Relaxed structures from a DFT study of these cases:
- B on Si's site with added H near the interface of pseudomorphic Si0.75Ge0.25 on Si(001)
- B on Si's site near the interface of pseudomorphic Si0.75Ge0.25 on Si(001)

They can include metastable forms and reference structures, such as a clean host or a free molecule. Learned potentials proposed many of the starting structures, and made any amorphous part.

A periodic cell (BGe30HSi209), relaxed in r2SCAN:
241
Lattice="12.174 0 0 0 12.174 0 0 0 32.9198" pbc="T T T"
Si 7.915 0.598 0.691
Si 11.564 1.852 0.695
Si 3.038 3.031 0.713
Si 6.681 4.285 0.693
Ge 10.344 5.473 0.718
Si 1.83 6.683 0.712
Si 5.47 7.925 0.709
Ge 9.122 9.133 0.716
Ge 0.629 10.308 0.694
Si 4.27 11.564 0.718
Ge 0.013 0.024 2.092
Si 3.66 1.214 2.084
Ge 7.31 2.442 2.087
Si 10.97 3.631 2.11
Si 2.408 4.849 2.066
Si 6.106 6.106 2.06
Si 9.751 7.307 2.123
Si 1.231 8.479 2.112
Si 4.858 9.737 2.091
Si 8.473 10.976 2.092
Ge 4.251 5.493 3.444
Si 7.912 6.706 3.443
Si 1.865 0.606 3.472
Si 5.471 1.794 3.466
Si 9.164 3.025 3.482
Si 0.605 4.27 3.466
Si 11.582 7.89 3.481
Si 3.042 9.131 3.471
Si 6.672 10.348 3.467
Ge 10.308 11.563 3.501
Si 3.614 7.314 4.848
Si 7.296 8.511 4.798
Si 10.974 9.705 4.835
Si 2.468 10.969 4.831
Si 6.09 12.173 4.846
Si 9.722 1.238 4.898
Ge 1.213 2.429 4.875
Ge 4.872 3.622 4.883
Ge 8.534 4.873 4.859
Si 0.006 6.072 4.863
Si 7.89 0.634 6.231
Si 1.825 6.675 6.231
Ge 5.482 7.876 6.215
Ge 9.136 9.074 6.21
Ge 0.622 10.36 6.229
Si 4.264 11.607 6.208
Si 11.537 1.818 6.275
Si 3.035 3.04 6.292
Si 6.71 4.246 6.27
Si 10.383 5.458 6.259
Si 0.003 0.019 7.648
Si 3.663 1.215 7.63
Si 7.307 2.433 7.63
Si 10.96 3.641 7.644
Si 2.432 4.869 7.63
Si 6.082 6.042 7.636
Si 9.723 7.242 7.626
Si 1.211 8.491 7.59
Ge 4.885 9.778 7.608
Ge 8.54 10.968 7.622
Si 1.837 0.618 8.996
Si 5.485 1.84 8.995
Si 9.13 3.023 9.006
Si 0.616 4.254 9.006
Si 4.264 5.428 9
Si 7.906 6.643 8.986
Ge 11.557 7.907 9.008
Ge 3.009 9.133 9.006
Si 6.713 10.347 9.012
Si 10.379 11.565 9.029
Ge 6.129 0.014 10.397
Si 9.735 1.201 10.374
Si 1.256 2.44 10.366
Si 4.865 3.626 10.398
Si 8.492 4.838 10.364
Si 0.027 6.064 10.386
Ge 3.664 7.257 10.411
Ge 7.316 8.498 10.389
Si 10.957 9.753 10.418
Si 2.382 10.974 10.381
Ge 11.593 1.783 11.747
Ge 10.326 5.505 11.746
Si 7.97 0.609 11.81
Si 3.042 3.024 11.779
Si 6.692 4.245 11.758
Si 1.813 6.657 11.789
Si 5.496 7.867 11.803
Si 9.142 9.153 11.789
Si 0.612 10.329 11.777
Ge 4.225 11.566 11.772
Si 7.321 2.44 13.132
Si 2.451 4.849 13.149
Si 1.248 8.503 13.122
Si 3.595 1.204 13.18
Ge 10.957 3.645 13.173
Si 6.103 6.054 13.159
Si 9.711 7.337 13.154
Ge 4.878 9.705 13.195
Si 8.559 10.955 13.189
Si 0.012 12.125 13.168
Ge 5.472 1.814 14.527
Si 9.094 3.061 14.536
Si 0.648 4.238 14.516
Si 4.271 5.465 14.521
Si 7.914 6.7 14.528
Ge 11.569 7.948 14.522
Si 1.816 0.5 14.562
Si 3.014 9.095 14.559
Si 6.735 10.35 14.554
Si 10.403 11.506 14.563
Ge 9.698 1.193 15.899
Ge 1.239 2.395 15.905
Si 4.872 3.67 15.915
Si 8.517 4.882 15.905
Ge 0.034 6.058 15.915
Si 3.676 7.284 15.895
Si 7.354 8.531 15.907
Si 6.044 12.131 15.924
Si 11.131 9.774 16.011
Si 2.284 10.829 15.985
B 0.69 10.102 17.083
Si 7.851 0.588 17.297
Si 11.528 1.877 17.279
Si 3.068 3.061 17.293
Si 6.696 4.276 17.272
Si 10.329 5.484 17.283
Si 1.867 6.721 17.291
Si 5.504 7.927 17.255
Si 9.203 9.146 17.257
Si 4.183 11.521 17.252
H 0.39 11.152 17.857
Si 1.183 8.649 18.476
Si 3.661 1.211 18.619
Si 7.291 2.442 18.636
Si 2.441 4.887 18.648
Si 6.088 6.102 18.632
Si 9.74 7.319 18.639
Si 4.864 9.739 18.629
Si 8.509 10.941 18.629
Si 10.938 3.682 18.664
Si 12.101 0.203 18.798
Si 11.601 7.953 19.932
Si 2.997 9.147 19.935
Si 1.864 0.643 20.036
Si 5.472 1.828 20
Si 9.112 3.051 20.006
Si 0.609 4.286 20.002
Si 4.264 5.493 20.002
Si 7.911 6.708 19.995
Si 6.687 10.343 19.996
Si 10.296 11.558 20.037
Si 0.006 6.132 21.334
Si 3.625 7.334 21.33
Si 6.087 0.002 21.356
Si 9.724 1.239 21.38
Si 1.212 2.47 21.379
Si 4.867 3.662 21.359
Si 8.514 4.884 21.361
Si 7.296 8.525 21.362
Si 10.963 9.727 21.356
Si 2.435 10.949 21.355
Si 7.9 0.613 22.733
Si 11.561 1.839 22.73
Si 3.047 3.062 22.731
Si 6.691 4.269 22.723
Si 10.353 5.502 22.701
Si 1.823 6.712 22.714
Si 5.457 7.926 22.705
Si 9.128 9.133 22.717
Si 0.605 10.358 22.72
Si 4.258 11.57 22.717
Si 12.171 0.009 24.085
Si 3.649 1.224 24.079
Si 7.299 2.445 24.087
Si 10.954 3.676 24.076
Si 2.429 4.889 24.083
Si 6.072 6.1 24.073
Si 9.736 7.311 24.081
Si 1.214 8.532 24.082
Si 4.866 9.746 24.08
Si 8.522 10.96 24.084
Si 1.824 0.618 25.444
Si 5.473 1.831 25.444
Si 9.129 3.055 25.44
Si 0.606 4.274 25.444
Si 4.256 5.488 25.444
Si 7.905 6.702 25.436
Si 11.561 7.921 25.443
Si 3.04 9.141 25.443
Si 6.693 10.351 25.442
Si 10.346 11.573 25.447
Si 6.083 0.004 26.804
Si 9.738 1.229 26.806
Si 1.215 2.446 26.805
Si 4.864 3.659 26.803
Si 8.512 4.876 26.802
Si 12.169 6.096 26.808
Si 3.648 7.314 26.804
Si 7.303 8.525 26.803
Si 10.955 9.746 26.807
Si 2.433 10.966 26.805
Si 7.909 0.614 28.165
Si 11.565 1.835 28.169
Si 3.042 3.051 28.167
Si 6.689 4.262 28.167
Si 10.34 5.481 28.165
Si 1.825 6.704 28.167
Si 5.477 7.915 28.162
Si 9.128 9.136 28.167
Si 0.609 10.354 28.166
Si 4.258 11.571 28.169
Si 0.003 0.006 29.527
Si 3.651 1.225 29.532
Si 7.297 2.436 29.531
Si 10.953 3.659 29.535
Si 2.434 4.878 29.528
Si 6.077 6.088 29.527
Si 9.732 7.305 29.525
Si 1.219 8.529 29.529
Si 4.871 9.739 29.522
Si 8.52 10.964 29.529
Si 1.827 0.611 30.894
Si 5.473 1.829 30.901
Si 9.123 3.041 30.892
Si 0.613 4.267 30.891
Si 4.255 5.482 30.899
Si 7.902 6.698 30.884
Si 11.562 7.91 30.879
Si 3.053 9.128 30.89
Si 6.691 10.352 30.888
Si 10.351 11.575 30.886
Si 8.495 4.867 32.24
Si 0.018 6.098 32.248
Si 7.275 8.517 32.244
Si 10.953 9.737 32.223
Si 2.472 10.962 32.243
Si 9.741 1.219 32.261
Si 1.219 2.439 32.256
Si 4.856 3.655 32.265
Si 3.649 7.305 32.269
Si 6.086 12.172 32.26

A periodic cell (BGe30HSi209), relaxed in r2SCAN:
241
Lattice="12.174 0 0 0 12.174 0 0 0 32.9198" pbc="T T T"
Si 7.914 0.598 0.691
Si 11.563 1.853 0.696
Si 3.037 3.032 0.714
Si 6.68 4.286 0.692
Ge 10.343 5.474 0.717
Si 1.829 6.684 0.711
Si 5.469 7.925 0.709
Ge 9.12 9.134 0.716
Ge 0.628 10.309 0.694
Si 4.269 11.565 0.717
Ge 0.012 0.025 2.092
Si 3.659 1.216 2.084
Ge 7.309 2.443 2.087
Si 10.968 3.633 2.109
Si 2.406 4.851 2.066
Si 6.105 6.108 2.059
Si 9.749 7.309 2.122
Si 1.229 8.48 2.111
Si 4.857 9.739 2.091
Si 8.472 10.978 2.091
Ge 4.247 5.499 3.443
Si 7.909 6.712 3.442
Si 1.862 0.612 3.472
Si 5.468 1.8 3.466
Si 9.161 3.032 3.482
Si 0.601 4.277 3.465
Si 11.579 7.897 3.48
Si 3.039 9.138 3.47
Si 6.67 10.355 3.467
Ge 10.305 11.57 3.501
Si 6.088 0.007 4.846
Si 3.611 7.322 4.846
Si 7.293 8.519 4.797
Si 10.971 9.712 4.835
Si 2.465 10.976 4.83
Si 9.719 1.246 4.899
Ge 1.209 2.437 4.875
Ge 4.867 3.629 4.882
Ge 8.53 4.881 4.859
Si 0.001 6.081 4.862
Si 7.886 0.646 6.232
Si 1.82 6.688 6.229
Ge 5.477 7.888 6.213
Ge 9.132 9.086 6.209
Ge 0.617 10.372 6.228
Si 4.26 11.618 6.207
Si 11.532 1.831 6.276
Si 3.029 3.053 6.29
Si 6.704 4.258 6.269
Si 10.377 5.472 6.259
Si 12.171 0.033 7.648
Si 3.655 1.229 7.626
Si 7.301 2.447 7.63
Si 10.955 3.657 7.645
Si 2.426 4.884 7.628
Si 6.077 6.057 7.634
Si 9.715 7.257 7.629
Si 1.206 8.504 7.589
Ge 4.88 9.79 7.607
Ge 8.535 10.98 7.622
Si 1.832 0.636 8.995
Si 5.475 1.858 8.991
Si 9.122 3.046 9.007
Si 0.61 4.276 9.005
Si 4.257 5.451 8.997
Si 7.896 6.661 8.99
Ge 11.551 7.925 9.008
Ge 3.002 9.151 9.005
Si 6.707 10.361 9.011
Si 10.372 11.583 9.028
Ge 6.115 0.03 10.389
Si 9.726 1.223 10.37
Si 1.25 2.463 10.361
Si 4.861 3.65 10.39
Si 8.488 4.862 10.371
Si 0.022 6.086 10.39
Ge 3.655 7.278 10.413
Ge 7.302 8.514 10.397
Si 10.949 9.771 10.417
Si 2.374 10.993 10.381
Ge 11.585 1.812 11.74
Si 7.952 0.634 11.796
Si 3.038 3.056 11.768
Si 6.682 4.267 11.758
Ge 10.322 5.536 11.755
Si 1.805 6.686 11.794
Si 5.478 7.892 11.816
Si 9.134 9.171 11.788
Si 0.602 10.353 11.777
Ge 4.217 11.583 11.773
Si 7.313 2.462 13.128
Si 2.446 4.877 13.147
Si 1.236 8.533 13.131
Si 3.599 1.239 13.16
Ge 10.951 3.671 13.175
Si 6.095 6.075 13.162
Si 9.714 7.371 13.172
Ge 4.848 9.727 13.219
Si 8.529 10.978 13.166
Si -0.001 12.156 13.159
Si 1.809 0.574 14.528
Ge 5.467 1.833 14.526
Si 9.084 3.085 14.532
Si 0.642 4.278 14.515
Si 4.261 5.49 14.525
Si 7.91 6.719 14.529
Si 10.358 11.566 14.527
Ge 11.563 8.023 14.554
Si 2.967 9.153 14.597
Si 6.724 10.367 14.554
Ge 9.697 1.232 15.899
Ge 1.212 2.433 15.904
Si 4.866 3.687 15.918
Si 8.511 4.899 15.902
Ge 0.007 6.096 15.914
Si 3.675 7.321 15.897
Si 7.352 8.546 15.906
Si 6.042 12.146 15.925
Si 11.09 9.886 16.006
Si 2.243 10.942 15.988
B 0.518 10.614 17.083
Si 4.177 11.541 17.249
Si 7.858 0.588 17.293
Si 11.551 1.808 17.298
Si 3.071 3.035 17.287
Si 6.697 4.274 17.272
Si 10.332 5.458 17.287
Si 1.888 6.65 17.275
Si 5.509 7.927 17.259
Si 9.198 9.166 17.259
H 0.847 9.547 17.829
Si 0.036 12.053 18.485
Si 3.66 1.2 18.637
Si 7.295 2.437 18.634
Si 10.95 3.636 18.648
Si 6.092 6.097 18.633
Si 9.738 7.308 18.619
Si 4.871 9.745 18.615
Si 8.517 10.946 18.642
Si 2.453 4.839 18.665
Si 1.292 8.326 18.79
Si 1.796 0.573 19.935
Si 10.389 11.551 19.937
Si 5.479 1.821 19.999
Si 9.125 3.031 20.001
Si 0.606 4.244 20.002
Si 4.278 5.473 20.007
Si 7.918 6.701 19.995
Si 11.532 7.884 20.033
Si 3.092 9.14 20.036
Si 6.689 10.344 19.996
Si 9.761 1.19 21.331
Si 1.21 2.396 21.332
Si 4.874 3.642 21.365
Si 8.521 4.865 21.355
Si 0.005 6.058 21.38
Si 3.663 7.285 21.38
Si 7.301 8.52 21.36
Si 10.957 9.75 21.354
Si 2.429 10.972 21.358
Si 6.092 12.17 21.358
Si 7.932 0.594 22.704
Si 11.565 1.814 22.711
Si 3.034 3.025 22.703
Si 6.701 4.253 22.723
Si 10.341 5.465 22.729
Si 1.828 6.688 22.732
Si 5.488 7.907 22.733
Si 9.132 9.129 22.717
Si 0.61 10.343 22.72
Si 4.263 11.566 22.717
Si 3.653 1.214 24.08
Si 7.317 2.421 24.072
Si 10.958 3.637 24.082
Si 2.433 4.85 24.077
Si 6.091 6.076 24.088
Si 9.74 7.301 24.08
Si 1.217 8.519 24.086
Si 4.868 9.738 24.081
Si 8.525 10.952 24.083
Si 0 12.169 24.082
Si 1.827 0.606 25.442
Si 5.485 1.819 25.434
Si 9.133 3.033 25.444
Si 0.608 4.253 25.444
Si 4.26 5.466 25.439
Si 7.917 6.689 25.446
Si 11.564 7.908 25.445
Si 3.044 9.128 25.443
Si 6.696 10.344 25.442
Si 10.35 11.561 25.447
Si 9.741 1.212 26.811
Si 1.219 2.431 26.807
Si 4.874 3.642 26.8
Si 8.523 4.86 26.805
Si -0.001 6.081 26.806
Si 3.651 7.296 26.798
Si 7.306 8.517 26.804
Si 10.957 9.735 26.808
Si 2.436 10.955 26.805
Si 6.086 12.169 26.803
Si 7.91 0.604 28.168
Si 11.568 1.825 28.172
Si 3.049 3.04 28.165
Si 6.694 4.253 28.167
Si 10.346 5.469 28.167
Si 1.827 6.693 28.164
Si 5.478 7.904 28.159
Si 9.13 9.128 28.168
Si 0.611 10.345 28.166
Si 4.26 11.563 28.167
Si 3.653 1.217 29.532
Si 7.3 2.428 29.532
Si 10.957 3.649 29.538
Si 2.439 4.868 29.525
Si 6.08 6.08 29.525
Si 9.734 7.297 29.524
Si 1.222 8.52 29.527
Si 4.872 9.731 29.52
Si 8.521 10.956 29.531
Si 0.005 12.171 29.529
Si 1.828 0.607 30.895
Si 5.474 1.825 30.902
Si 9.125 3.037 30.893
Si 0.617 4.262 30.891
Si 4.257 5.478 30.897
Si 7.903 6.693 30.883
Si 11.563 7.905 30.878
Si 3.054 9.123 30.888
Si 6.69 10.346 30.888
Si 10.351 11.57 30.887
Si 8.495 4.864 32.24
Si 0.019 6.095 32.247
Si 7.276 8.513 32.243
Si 10.953 9.733 32.223
Si 2.473 10.958 32.242
Si 9.742 1.216 32.261
Si 1.22 2.435 32.257
Si 4.857 3.652 32.265
Si 3.65 7.302 32.267
Si 6.086 12.168 32.26

A periodic cell (BGe30HSi209), relaxed in r2SCAN:
241
Lattice="12.174 0 0 0 12.174 0 0 0 32.9198" pbc="T T T"
Si 7.921 0.597 0.689
Si 11.57 1.851 0.693
Si 3.044 3.03 0.71
Si 6.686 4.284 0.69
Ge 10.351 5.472 0.715
Si 1.836 6.682 0.709
Si 5.477 7.923 0.706
Ge 9.128 9.132 0.714
Ge 0.635 10.307 0.692
Si 4.275 11.563 0.714
Ge 0.017 0.022 2.09
Si 3.664 1.213 2.082
Ge 7.314 2.441 2.085
Si 10.973 3.629 2.108
Si 2.412 4.847 2.064
Si 6.11 6.105 2.057
Si 9.755 7.306 2.121
Si 1.235 8.477 2.109
Si 4.862 9.736 2.089
Si 8.478 10.975 2.09
Ge 4.253 5.493 3.442
Si 7.915 6.706 3.441
Si 1.868 0.607 3.47
Si 5.473 1.794 3.464
Si 9.166 3.027 3.48
Si 0.607 4.272 3.464
Si 11.584 7.891 3.478
Si 3.045 9.132 3.469
Si 6.675 10.349 3.465
Ge 10.311 11.565 3.499
Si 6.091 0 4.845
Si 3.615 7.315 4.845
Si 7.297 8.511 4.796
Si 10.975 9.706 4.833
Si 2.468 10.97 4.828
Si 9.723 1.24 4.897
Ge 1.213 2.43 4.874
Ge 4.872 3.622 4.881
Ge 8.534 4.874 4.858
Si 0.005 6.074 4.861
Si 7.89 0.637 6.231
Si 1.824 6.679 6.229
Ge 5.481 7.878 6.213
Ge 9.136 9.077 6.208
Ge 0.622 10.363 6.227
Si 4.264 11.609 6.206
Si 11.537 1.822 6.275
Si 3.034 3.044 6.29
Si 6.708 4.248 6.269
Si 10.381 5.463 6.259
Si 0 0.023 7.647
Si 3.659 1.217 7.627
Si 7.305 2.436 7.63
Si 10.958 3.646 7.644
Si 2.428 4.873 7.629
Si 6.079 6.045 7.635
Si 9.719 7.247 7.628
Si 1.208 8.494 7.588
Ge 4.881 9.78 7.606
Ge 8.538 10.97 7.621
Si 1.834 0.622 8.995
Si 5.48 1.844 8.992
Si 9.127 3.03 9.007
Si 0.613 4.261 9.007
Si 4.257 5.436 8.998
Si 7.899 6.648 8.988
Ge 11.554 7.912 9.007
Ge 3.005 9.137 9.005
Si 6.71 10.349 9.009
Si 10.376 11.57 9.028
Ge 6.122 0.016 10.391
Si 9.73 1.208 10.373
Si 1.25 2.445 10.364
Si 4.857 3.631 10.392
Si 8.488 4.846 10.367
Si 0.024 6.073 10.389
Ge 3.656 7.262 10.414
Ge 7.302 8.501 10.393
Si 10.952 9.757 10.417
Si 2.375 10.978 10.381
Ge 11.588 1.789 11.748
Si 7.96 0.614 11.802
Si 3.036 3.03 11.776
Si 6.68 4.253 11.751
Ge 10.323 5.516 11.75
Si 1.806 6.668 11.797
Si 5.48 7.878 11.815
Si 9.133 9.155 11.783
Si 0.605 10.335 11.779
Ge 4.22 11.569 11.768
Si 7.307 2.446 13.119
Si 2.446 4.855 13.148
Si 1.24 8.516 13.136
Si 3.589 1.207 13.171
Ge 10.955 3.654 13.174
Si 6.093 6.058 13.159
Si 9.708 7.35 13.161
Ge 4.847 9.715 13.213
Si 8.543 10.954 13.176
Si 0.002 12.13 13.169
Ge 5.463 1.82 14.52
Si 9.077 3.072 14.518
Si 0.645 4.252 14.521
Si 4.259 5.478 14.524
Si 7.908 6.699 14.524
Ge 11.561 7.973 14.54
Si 6.723 10.352 14.548
Si 1.813 0.51 14.555
Si 2.978 9.136 14.599
Si 10.381 11.504 14.55
Ge 9.675 1.2 15.863
Ge 1.224 2.396 15.896
Si 4.866 3.677 15.91
Si 8.517 4.882 15.901
Ge 0.031 6.073 15.919
Si 3.657 7.3 15.897
Si 7.34 8.527 15.896
Si 6.032 12.133 15.916
Si 11.121 9.806 16.035
Si 2.211 10.871 16.037
Si 5.494 7.925 17.249
Si 9.189 9.123 17.245
B 0.59 10.309 17.224
Si 4.168 11.522 17.243
Si 7.849 0.572 17.285
Si 11.534 1.773 17.255
Si 3.055 3.08 17.286
Si 6.696 4.272 17.265
Si 10.345 5.439 17.282
Si 1.847 6.774 17.304
Si 11.965 11.849 18.257
Si 1.138 8.725 18.473
Si 3.733 1.24 18.599
Si 7.322 2.439 18.622
Si 10.969 3.604 18.642
Si 2.442 4.916 18.638
Si 6.092 6.1 18.625
Si 9.749 7.291 18.627
Si 4.852 9.738 18.623
Si 8.483 10.909 18.62
H 0.888 0.273 19.303
Si 11.602 7.938 19.929
Si 2.988 9.141 19.923
Si 10.333 11.512 19.942
Si 5.523 1.839 20.006
Si 9.14 3.037 19.995
Si 0.622 4.271 19.98
Si 4.272 5.493 19.996
Si 7.92 6.696 19.986
Si 6.672 10.329 19.993
Si 2.112 0.698 20.189
Si 9.776 1.196 21.313
Si 8.532 4.871 21.348
Si 0.014 6.113 21.321
Si 3.631 7.332 21.323
Si 10.963 9.719 21.333
Si 1.234 2.494 21.401
Si 4.888 3.667 21.355
Si 7.306 8.515 21.355
Si 2.49 10.912 21.401
Si 6.112 12.169 21.355
Si 7.952 0.596 22.7
Si 11.573 1.816 22.713
Si 3.081 3.066 22.744
Si 6.714 4.263 22.717
Si 10.365 5.492 22.692
Si 1.832 6.701 22.703
Si 5.468 7.917 22.699
Si 9.14 9.127 22.71
Si 0.606 10.352 22.709
Si 4.307 11.562 22.747
Si 0.013 -0.001 24.082
Si 3.67 1.22 24.088
Si 7.329 2.426 24.063
Si 10.968 3.661 24.06
Si 2.447 4.891 24.087
Si 6.088 6.093 24.067
Si 9.749 7.303 24.071
Si 1.223 8.524 24.07
Si 4.895 9.728 24.094
Si 8.54 10.951 24.078
Si 1.839 0.611 25.442
Si 5.504 1.823 25.436
Si 9.146 3.045 25.43
Si 0.617 4.262 25.434
Si 4.276 5.485 25.444
Si 7.92 6.697 25.43
Si 11.573 7.914 25.436
Si 3.051 9.132 25.436
Si 6.718 10.344 25.448
Si 10.36 11.565 25.443
Si 9.752 1.222 26.801
Si 1.227 2.439 26.801
Si 4.885 3.65 26.796
Si 8.527 4.868 26.794
Si 0.007 6.087 26.799
Si 3.661 7.309 26.801
Si 7.323 8.517 26.804
Si 10.969 9.738 26.803
Si 2.446 10.957 26.801
Si 6.1 12.171 26.803
Si 7.923 0.61 28.163
Si 11.577 1.829 28.166
Si 3.058 3.044 28.159
Si 6.704 4.258 28.163
Si 10.352 5.474 28.159
Si 1.836 6.696 28.16
Si 5.49 7.912 28.159
Si 9.144 9.13 28.168
Si 0.621 10.348 28.163
Si 4.271 11.566 28.165
Si 0.014 0 29.524
Si 3.661 1.22 29.527
Si 7.308 2.431 29.528
Si 10.963 3.653 29.531
Si 2.446 4.871 29.521
Si 6.088 6.083 29.522
Si 9.744 7.298 29.523
Si 1.23 8.522 29.525
Si 4.883 9.735 29.52
Si 8.531 10.959 29.527
Si 1.837 0.608 30.89
Si 5.482 1.826 30.898
Si 9.133 3.038 30.89
Si 0.624 4.263 30.886
Si 4.265 5.478 30.894
Si 7.911 6.695 30.881
Si 11.573 7.905 30.877
Si 3.062 9.123 30.886
Si 6.701 10.349 30.886
Si 10.361 11.571 30.884
Si 8.502 4.864 32.238
Si 0.027 6.094 32.245
Si 7.283 8.514 32.241
Si 10.96 9.733 32.221
Si 2.479 10.958 32.239
Si 9.749 1.216 32.258
Si 1.226 2.435 32.253
Si 4.864 3.651 32.262
Si 3.657 7.302 32.265
Si 6.093 12.17 32.257
